{"compound": "amorphous SiO2 with 4.1 OH per nm²", "system": "reaction triazole → C2H2N3* + H* (by N-H scission, opening one of the surface's Si-O bonds; triazole = 1,2,4-triazole), 1.45 nm² cell", "method": "r²SCAN+rVV10", "remark": "one patch of a glass that a learned potential made; the slab has a lower form", "newly formed H-O bond length in the product [Å]": 0.99, "newly formed N-Si bond length in the product [Å]": 1.75}